interstitial C at the asymmetric 61.9° grain boundary (1 -5 5)/(-7 -1 1) (Σ17) in fluorite CoSi2 (site ranked 14 of 107 from the most stable by a learned potential, 0.99 solute atoms per nm²) was studied in r2SCAN meta-GGA (remark: not checked against measurements), where its energy of segregation from the most favourable site in bulk CoSi2 (negative if exothermic) equals 0.00 eV.
Within rev-vdW-DF2, the bond scission of adsorbed CH2CH that gives CH2C* and H* on iridium (100) is found to have a d(C–H) at the transition state for the bond being cleaved of 1.51 Å, a magnitude of the imaginary frequency at the transition state in the rigid-slab approximation of 740 1/cm, a net Bader charge of the adsorbate at the transition state of -0.30 e and a ZPE correction to Ea,fwd of -0.08 eV.
An O atom (bonded to 1 In, 1 Ga and 2 Zn; 3.39 Å from the defect) at an O vacancy holding two H (charge +2; as one H on metal and a hydroxyl; the missing O was bonded to 1 Ga and 3 Zn; nearest metals Zn at 1.9 Å, Zn at 2.0 Å, Zn at 2.3 Å, Ga at 3.1 Å and Zn at 3.4 Å) in amorphous In-Ga-Zn-O (In:Ga:Zn = 2:1:3) was studied in r2SCAN meta-GGA (remark: such values missed their lab check; a learned potential made the glass), where its ¹⁷O NMR quadrupolar coupling parameter C_Q equals 1.82 MHz and its EFG tensor asymmetry equals 0.48.
Within r2SCAN+rVV10, the band of the symmetric Ru-Si stretch of SiH bonded to three Ru (one mode per cell) at the reacting site before the step SiH3* → SiH2* + H* (earlier: SiH4 dissociates at its bond to H) on clean (0001) surface of ruthenium (cell area 1.0 nm²) (remark: other bonds also changed, which the equation doesn't show) is found to have a ⟨d⟩ of the stretching bonds of 2.354 Å and an interatomic force constant along the bond axis, from the Cartesian Hessian of 7.4 eV/Å².
POF3 adsorbed on the Rh (100) facet was studied in detailed balance with unit sticking on rev-vdW-DF2 (remark: this method missed its lab check on binding energies), where its log₁₀ of the desorption rate coefficient in s⁻¹ at 200 °C equals 8.3, its log₁₀ of the desorption rate coefficient in s⁻¹ at 300 °C equals 9.7 and its log₁₀ of the desorption rate coefficient in s⁻¹ at 400 °C equals 10.7.
Within r2SCAN meta-GGA, a Ga atom (with a share of the trapped electrons; neighbours O at 1.87, 1.95 and 1.96 Å; nearest metal In at 2.66 Å; 1.62 Å from the defect) at an O vacancy with one H 2.3 Å away (charge -1; as H on metal; the missing O was bonded to 1 In, 1 Ga and 1 Zn; the metals nearest to the vacant site are Ga at 1.6 Å, In at 1.8 Å, Zn at 2.6 Å, Zn at 2.9 Å and Ga at 3.4 Å) in amorphous In-Ga-Zn-O (In:Ga:Zn = 2:1:1) (remark: such values missed their lab check; a learned potential made the glass; metals trap two of the electrons, and in HSE06 such forms are almost never as stable as charge +1) is found to have a quadrupole interaction constant C_Q of the ⁷¹Ga nucleus of -24.5 MHz and an EFG tensor asymmetry of 0.75.
Within HSE06 hybrid DFT, the Sc_Hf-Ta_Hf complex in HfZrO4 [Pc, No. 7] (polar orthorhombic phase, Hf and Zr in alternate (001) planes, charge +1, spin 1/2, about C1 symmetry, nucleus: Zr with 7 O at 2.02 to 2.27 Å, 2.27 Å from the atom with the most spin) (remark: the isotropic part is numerically unsure by about 3 MHz; the isotropic part lacks core polarization) is found to have an isotropic component of the ⁹¹Zr hyperfine tensor of 7.70 MHz.
Within r2SCAN+rVV10, a 5-atom tungsten nucleus on the clean monoclinic ZrO2(-111) surface (most stable horizontal arrangement) is found to have a minimum W–W distance within the cluster of 2.31 Å, a minimum distance to surface O atoms of 2.00 Å, a Q_Bader of the cluster of 1.03 e, a Σm_Hirshfeld over the cluster atoms (spin only) of 0.1 μ_B and an adhesion energy of the cluster to the support, without cluster relaxation energy (positive = attractive) of 9.94 eV.